Compound	Case	Functional	Remark	Result
reaction SiH2I2* → SiH2I* + I* on Si-terminated IrSi(011) (axes b < a < c) precovered with 4.4 PF3 per nm²	slab area 1.57 × 10⁻¹⁴ cm² per cell	harmonic transition-state theory on optB88-vdW//rev-vdW-DF2	the same calculation in rev-vdW-DF2 missed its lab check on clean surfaces' barriers	lg(k_fwd/s⁻¹) at 200 °C -3.4; lg(k_fwd/s⁻¹) at 300 °C -0.8; lg(k_fwd/s⁻¹) at 400 °C 1.0; log10 of the reactive sticking coefficient at 300 °C, neglecting site blocking by the layer -13.5
reaction SiH3N(CH3)2* → N(CH3)2* + SiH3* on Ni-terminated δ-Ni2Si(100) (axes b < a < c) precovered with 22.9 Ni per nm²	slab area 1.05 × 10⁻¹⁴ cm² per cell	harmonic transition-state theory on rev-vdW-DF2	this method missed its lab check on clean surfaces' barriers; a pose with a barely broken bond is lower; an adsorbed state may be short-lived; it may split as it lands; may be too fast, as any rise to the separated fragments isn't counted	lg(k_fwd/s⁻¹) at 200 °C 1.7; lg(k_fwd/s⁻¹) at 300 °C 3.6; lg(k_fwd/s⁻¹) at 400 °C 5.0
reaction HfCp(NH)Cl3* → HfCpCl3* + NH* on Hf/N-terminated HfN(100)	-	harmonic transition-state theory on r2SCAN+rVV10//rev-vdW-DF2	the same calculation in rev-vdW-DF2 missed its lab check on barriers	lg(k_fwd/s⁻¹) at 200 °C -10.0; lg(k_fwd/s⁻¹) at 300 °C -6.1; lg(k_fwd/s⁻¹) at 400 °C -3.4; log10(k_rev/s⁻¹) at 300 °C, per site at unit coverages 6.0
step CH3NC(CH2)N* → CH2CN* + CH3N* on the (001) surface of η2-CuAl (b < c < a) with Al/Cu termination	-	harmonic transition-state theory on optB88-vdW//rev-vdW-DF2	the same calculation in rev-vdW-DF2 missed its lab check on barriers; the barrier may be too low, as DFT didn't follow the whole path	lg(k_fwd/s⁻¹) at 200 °C -0.9; lg(k_fwd/s⁻¹) at 300 °C 1.8; lg(k_fwd/s⁻¹) at 400 °C 3.6; log10(k_rev/s⁻¹) at 300 °C, per site at unit coverages 3.2
reaction Rh(CH2CHCHCH2)(Cp)* → Rh(cyclo[CCHCHCHCH])(CH2CHCHCH2)* + H* on Rh(111) precovered with 12.7 H per nm²	slab area 1.57 × 10⁻¹⁴ cm² per cell	harmonic transition-state theory on optB88-vdW//rev-vdW-DF2	the same calculation in rev-vdW-DF2 missed its lab check on clean surfaces' barriers; an adsorbate's ring lies on the surface, and has nearly left its metal; an adsorbed state may be short-lived; the barrier may be too high, as the path starts above the reactants' lowest state; may be too fast, as any rise to the separated fragments isn't counted	lg(k_fwd/s⁻¹) at 200 °C 1.1; lg(k_fwd/s⁻¹) at 300 °C 3.4; lg(k_fwd/s⁻¹) at 400 °C 5.1
reaction Ti(N(CH3)2)3(Cp)* → Ti(N(CH3)2)3* + (Cp)* on Si-terminated C54-TiSi2(111) precovered with 8.8 Cl per nm²	slab area 1.82 × 10⁻¹⁴ cm² per cell	harmonic transition-state theory on r2SCAN+rVV10//rev-vdW-DF2	the same calculation in rev-vdW-DF2 missed its lab check on clean surfaces' barriers; the surface itself rearranges; the layer rearranges into a lower form than its reference; an adsorbed state may be short-lived; counts from the reactant's rearranged layer; may include a further rebuilding of the surface; a lower path may have been missed; may be too fast, as any rise to the separated fragments isn't counted	lg(k_fwd/s⁻¹) at 200 °C -4.5; lg(k_fwd/s⁻¹) at 300 °C -1.3; lg(k_fwd/s⁻¹) at 400 °C 0.9
reaction Ru(CH3C(O)CHC(CH2)O)(acac)2* → Ru(acac)2* + CH3C(O)CHC(CH2)O* on Al/Ru-terminated RuAl(110)	acac: acetylacetonate	harmonic transition-state theory on r2SCAN+rVV10//rev-vdW-DF2	the same calculation in rev-vdW-DF2 missed its lab check on barriers; a much lower path may exist; the saddle is mainly another motion than the bond's breaking; the slab's lower magnetic state isn't used	lg(k_fwd/s⁻¹) at 200 °C 0.4; lg(k_fwd/s⁻¹) at 300 °C 2.5; lg(k_fwd/s⁻¹) at 400 °C 4.0; log10(k_rev/s⁻¹) at 300 °C, per site at unit coverages -3.8
the reaction Pt(CH3)2(CO)2* → Pt(CH3)2(CO)* + CO* on Pt(111)	-	harmonic transition-state theory on rev-vdW-DF2	this method missed its lab check on barriers	lg(k_fwd/s⁻¹) at 200 °C 12.1; lg(k_fwd/s⁻¹) at 300 °C 12.3; lg(k_fwd/s⁻¹) at 400 °C 12.5; log10(k_rev/s⁻¹) at 300 °C, per site at unit coverages 9.2; log₁₀ of the surface reaction probability per collision from the gas phase at 300 °C 0.0
reaction Mo(PhEt)2* → Mo(cyclo[C(CHCH3)CHCHCHCHCH])(PhEt)* + H* on Mo(321) precovered with 9.0 NH per nm²	1.67 nm² cell, PhEt: ethylbenzene	harmonic transition-state theory on RPBE//rev-vdW-DF2	the layer rearranges into a higher form than its reference, and a lower one may exist; the search may have missed a lower arrangement of the layer; may be too fast, as any rise to the separated fragments isn't counted; the reactant is unbound in this method, so this means little	lg(k_fwd/s⁻¹) at 200 °C -30.2; lg(k_fwd/s⁻¹) at 300 °C -22.9; lg(k_fwd/s⁻¹) at 400 °C -17.8
the reaction CHCC* → CH* + C2* on Sc/Si-terminated ScSi(010) (axes c < a < b)	-	harmonic transition-state theory on RPBE//rev-vdW-DF2	-	lg(k_fwd/s⁻¹) at 200 °C -2.7; lg(k_fwd/s⁻¹) at 300 °C -0.1; lg(k_fwd/s⁻¹) at 400 °C 1.8; log10(k_rev/s⁻¹) at 300 °C, per site at unit coverages 2.4
reaction Ru(C2H5)Cp(CO)2* → Ru(C2H5)(CO)2* + (Cp)* on Ru(0001) precovered with 1.3 (Cp) per nm²	slab area 1.59 × 10⁻¹⁴ cm² per cell	harmonic transition-state theory on rev-vdW-DF2	this method missed its lab check on clean surfaces' barriers; no saddle, and the path may rise further; may be too fast, as any rise to the separated fragments isn't counted	lg(k_fwd/s⁻¹) at 200 °C 12.1; lg(k_fwd/s⁻¹) at 300 °C 12.2; lg(k_fwd/s⁻¹) at 400 °C 12.3; log10 of the reactive sticking coefficient at 300 °C, neglecting site blocking by the layer 0.0
reaction MoH2Cp2* → MoHCp2* + H* on Si-terminated tetragonal MoSi2(112) precovered with 7.3 H per nm²	slab area 1.65 × 10⁻¹⁴ cm² per cell	harmonic transition-state theory on rev-vdW-DF2	this method missed its lab check on clean surfaces' barriers; the surface itself rearranges; may be too fast, as any rise to the separated fragments isn't counted	lg(k_fwd/s⁻¹) at 200 °C 6.7; lg(k_fwd/s⁻¹) at 300 °C 7.8; lg(k_fwd/s⁻¹) at 400 °C 8.5
splitting of Co(CO)2(NO)* into Co(CO)2* + NO* on the mixed cobalt/silicon-terminated CoSi2(110) surface	-	harmonic transition-state theory on optB88-vdW//rev-vdW-DF2	the same calculation in rev-vdW-DF2 missed its lab check on barriers	lg(k_fwd/s⁻¹) at 200 °C 6.9; lg(k_fwd/s⁻¹) at 300 °C 8.2; lg(k_fwd/s⁻¹) at 400 °C 9.0
bond-breaking step HCN* → CH* + N* on nitrogen-precovered iridium (111), 3.9 N nm⁻²	slab area 1.03 × 10⁻¹⁴ cm² per cell	harmonic transition-state theory on rev-vdW-DF2	this method missed its lab check on clean surfaces' barriers; the barrier may be too high, as the path starts above the reactants' lowest state; the layer rearranges into a higher form than its reference, and a lower one may exist	lg(k_fwd/s⁻¹) at 200 °C -1.7; lg(k_fwd/s⁻¹) at 300 °C 0.6; lg(k_fwd/s⁻¹) at 400 °C 2.3; log10(k_rev/s⁻¹) at 300 °C, per site at unit coverages -0.7
the reaction Ta(CH3)3Cl2* → Ta(CH2)(CH3)2Cl2* + H* on Si-terminated TaSi2(10-12) precovered with 7.9 Cl per nm²	1.53 nm² cell	harmonic transition-state theory on rev-vdW-DF2	this method missed its lab check on clean surfaces' barriers; the surface itself rearranges; the layer rearranges into a lower form than its reference; counts from the reactant's rearranged layer; the top may be too high, as its layer is in a higher form than the reactant's; may include a further rebuilding of the surface; may be too fast, as any rise to the separated fragments isn't counted	lg(k_fwd/s⁻¹) at 200 °C -11.4; lg(k_fwd/s⁻¹) at 300 °C -7.4; lg(k_fwd/s⁻¹) at 400 °C -4.6
Ti(CH3)Cl3* → Ti(CH2)Cl3* + H* on Al3Ti(110), Al-terminated, 7.1 CH3 nm⁻² precoverage	slab area 1.4 × 10⁻¹⁴ cm² per cell	harmonic transition-state theory on optB88-vdW//rev-vdW-DF2	the same calculation in rev-vdW-DF2 missed its lab check on clean surfaces' barriers; an adsorbed state may be short-lived; the layer has a lower arrangement that the search missed; the layer rearranges into a higher form than its reference, and a lower one may exist; the search may have missed a lower arrangement of the layer; the layer is metastable; a lower path may have been missed; may be too fast, as any rise to the separated fragments isn't counted	lg(k_fwd/s⁻¹) at 200 °C -9.0; lg(k_fwd/s⁻¹) at 300 °C -5.4; lg(k_fwd/s⁻¹) at 400 °C -2.8
MoP(PF3)2_ads → MoP(PF3)_ads + PF3_ads on Mo2N(001) (β phase, Mo/N surface termination)	-	harmonic transition-state theory on optB88-vdW//rev-vdW-DF2	the same calculation in rev-vdW-DF2 missed its lab check on barriers; the barrier may be too low, as DFT didn't follow the whole path	lg(k_fwd/s⁻¹) at 200 °C 1.7; lg(k_fwd/s⁻¹) at 300 °C 3.7; lg(k_fwd/s⁻¹) at 400 °C 5.1; log10(k_rev/s⁻¹) at 300 °C, per site at unit coverages 3.3
reaction Al(C2H5)2(dmap)* → Al(C2H5)(dmap)* + C2H5* on Al-terminated Ni2Al3(10-11)	dmap: 1-dimethylamino-2-propoxide	harmonic transition-state theory on rev-vdW-DF2	this method missed its lab check on barriers; no saddle was found on the path	lg(k_fwd/s⁻¹) at 200 °C 8.7; lg(k_fwd/s⁻¹) at 300 °C 9.5; lg(k_fwd/s⁻¹) at 400 °C 10.1; log10(k_rev/s⁻¹) at 300 °C, per site at unit coverages 3.9; log₁₀ of the surface reaction probability per collision from the gas phase at 300 °C 0.0
SiH3Br* dissociation to SiH2Br* + H* over Si-terminated HfSi(210) (lattice constants b < c < a)	-	harmonic transition-state theory on rev-vdW-DF2	this method missed its lab check on barriers; it probably has a faster way to split	lg(k_fwd/s⁻¹) at 200 °C 10.0; lg(k_fwd/s⁻¹) at 300 °C 10.6; lg(k_fwd/s⁻¹) at 400 °C 11.0; log10(k_rev/s⁻¹) at 300 °C, per site at unit coverages 10.3; log₁₀ of the surface reaction probability per collision from the gas phase at 300 °C 0.0
the reaction Co(tmeda)Cl2* + Al* → Co(tmeda)Cl* + AlCl* on Co(0001)	tmeda: tetramethylethylenediamine	harmonic transition-state theory on optB88-vdW//rev-vdW-DF2	the same calculation in rev-vdW-DF2 missed its lab check on barriers; a bond is so stretched that an adsorbate may be little more than its pieces; only an estimate, as no saddle converged	log10 of the forward rate constant in s⁻¹ at 200 °C, per site at unit coverages 13.0; log10 of the forward rate constant in s⁻¹ at 300 °C, per site at unit coverages 13.0; log10 of the forward rate constant in s⁻¹ at 400 °C, per site at unit coverages 13.1
PF3* dissociation to PF2* and F* on NiSi(010) with mixed Ni/Si termination (indexed with b < a < c)	-	harmonic transition-state theory on r2SCAN+rVV10//rev-vdW-DF2	the same calculation in rev-vdW-DF2 missed its lab check on barriers	lg(k_fwd/s⁻¹) at 200 °C 7.3; lg(k_fwd/s⁻¹) at 300 °C 8.3; lg(k_fwd/s⁻¹) at 400 °C 8.9; log10(k_rev/s⁻¹) at 300 °C, per site at unit coverages -2.3; log₁₀ of the surface reaction probability per collision from the gas phase at 300 °C 0.0
reaction AlH(CH3)2* → Al(CH3)2* + H* on Al-terminated γ-TiAl(110) precovered with 7.3 I per nm²	slab area 1.37 × 10⁻¹⁴ cm² per cell	harmonic transition-state theory on rev-vdW-DF2	this method missed its lab check on clean surfaces' barriers; the surface itself rearranges; the layer rearranges into a lower form than its reference; an adsorbed state may be short-lived; the layer has a lower arrangement that the search missed; counts from the reactant's rearranged layer; the search may have missed a lower arrangement of the layer; may include a further rebuilding of the surface; the barrier may be too low, as DFT didn't follow the whole path	lg(k_fwd/s⁻¹) at 200 °C 8.4; lg(k_fwd/s⁻¹) at 300 °C 9.1; lg(k_fwd/s⁻¹) at 400 °C 9.6; log10(k_rev/s⁻¹) at 300 °C, per site at unit coverages 0.6
the reaction AlH3* → AlH2* + H* on Al/Cu-terminated θ-CuAl2(101)	-	harmonic transition-state theory on r2SCAN+rVV10//rev-vdW-DF2	the same calculation in rev-vdW-DF2 missed its lab check on barriers	lg(k_fwd/s⁻¹) at 200 °C 11.8; lg(k_fwd/s⁻¹) at 300 °C 12.0; lg(k_fwd/s⁻¹) at 400 °C 12.1; log10(k_rev/s⁻¹) at 300 °C, per site at unit coverages 9.2; log₁₀ of the surface reaction probability per collision from the gas phase at 300 °C 0.0